PoAlGaTe4 (I-4, tetragonal) by SCAN+rVV10 -> hole effective mass (harmonic mean over directions) 0.917 m_0